{"formula": "Mo3Al", "sg": "Pm-3n", "case": "off-center H on Al's site", "xc": "PBEsol", "remark": "not checked against measurements", "formation energy relative to that of H's most stable site (extreme Mo-rich limit, where a native defect costs no energy) [eV]": 1.22, "formation energy relative to that of H's most stable site (extreme Al-rich limit, where a native defect costs no energy) [eV]": 3.26, "formation energy relative to that of H's most stable site (chemical potentials midway between their two extremes) [eV]": 2.24}
{"formula": "(101̄0) face of beta-Si₃N₄ carrying 4.5 NH₂ sites and 4.5 NH sites per nm²", "case": "band of the bend of NH bonded to two Si (mixed with the antisymmetric Si-N stretch of NH bonded to two Si; 6 modes per cell), in-plane cell area of 1.3 nm²", "xc": "rev-vdW-DF2", "remark": "not checked against measurements", "infrared intensity (per cell, field normal to the surface) [km/mol]": 2.6}
{"formula": "gas-phase reaction MnI3 → MnI2 + I", "xc": "ωB97M-V//PBE0-D3(BJ)", "remark": "spin-contaminated", "bond dissociation enthalpy at 298 K [kJ/mol]": 70.4, "Gibbs energy of reaction at 298 K and 1 bar [kJ/mol]": 40, "Gibbs energy of reaction at 500 K and 1 bar [kJ/mol]": 18, "Gibbs energy of reaction at 700 K and 1 bar [kJ/mol]": -4}
{"formula": "Cu(100), with half a layer of Cl in fourfold hollows (c(2×2))", "case": "recoil ejection of Cl from the surface, PKA: outermost Cl with 4 Cl–Cu bonds to the surface, E_PKA = 3.755 eV, direction: outward normal, cell: 1.01 nm², temperature: 0 K, one trajectory", "xc": "r2SCAN molecular dynamics", "remark": "the fragment may still share charge with the slab where its flight was stopped", "gain in potential energy (at 13.28 fs) [eV]": 0.60, "gain in potential energy (at 24.74 fs) [eV]": 1.30, "gain in potential energy (at 40.91 fs) [eV]": 1.99, "gain in potential energy (at 60.56 fs) [eV]": 2.48, "gain in potential energy (at 79.95 fs) [eV]": 2.74, "gain in potential energy (at 106.24 fs) [eV]": 2.89}
{"formula": "NH₃/Rh(211) adsorption system", "xc": "rev-vdW-DF2", "remark": "this method missed its lab check", "adsorption energy (negative if bound) [eV]": -1.21}
{"formula": "Hf-doped wurtzite AlN with Hf on 6.25% of cation sites and charge-compensating vacancies on 2.08% of cation sites", "case": "(0001) film, +1% biaxial strain, one Al₄₄Hf₃N₄₈ SQS", "xc": "r2SCAN+rVV10", "remark": "this method missed its lab check", "electromechanical coupling kt² [%]": 12.4}
{"formula": "gaseous MoF(OH)", "case": "name: fluoro(hydroxo)molybdenum", "xc": "r2SCAN-D4//ωB97X-D3(BJ)", "remark": "not checked against measurements; a ground state's spin is unsure", "adiabatic electron affinity [eV]": 0.90, "anion vertical detachment energy [eV]": 1.54}
{"formula": "the reaction CH3N(CH3)CHCN(CH3)CH3* + O* → CH3N(CH2)CHCN(CH3)CH3* + OH* on Co(0001)", "xc": "harmonic transition-state theory on rev-vdW-DF2", "remark": "this method missed its lab check on barriers", "log10 of the forward rate constant in s⁻¹ (200 °C, per site at unit coverages)": 0.6, "log10 of the forward rate constant in s⁻¹ (300 °C, per site at unit coverages)": 2.7, "log10 of the forward rate constant in s⁻¹ (400 °C, per site at unit coverages)": 4.2, "log10 of the backward rate constant in s⁻¹ (300 °C, per site at unit coverages)": 3.2}